We ran vdW-DF2 on Fe substituting for Si in Bi2Si3O9 (P63/m) (1 in 6) and found that its total spin magnetic moment of the cell is 3.999 μ_B and its highest spin moment of any atom is 2.992 μ_B. We ran HSE06 on Mg14InSn (P4/mmm) and found that its mean density of states in a window of roughly ±0.4 eV centred on E<sub>F</sub> is 0.352 states/eV per atom. When the (110) facet of orthorhombic ordered In<sub>0.5</sub>Ga<sub>0.5</sub>Sb (Pmc2<sub>1</sub>) (15.4 Å slab) is calculated with SCAN+rVV10 (remark: doubtful: it includes the strain energy of another functional's geometry), the surface formation energy is 0.54 J m⁻². We ran r2SCAN on the (010) facet of monoclinic HfTi<sub>2</sub>CrC<sub>4</sub> (C2/m) (7.7 Å slab) and found that its magnetic moment is 0.15 Bohr magnetons per atom.